{"compound": "ordered Hg0.25Zn0.75S", "space_group": "Cm", "system": "at 1 GPa", "method": "LDA", "computed band gap [eV]": 1.36}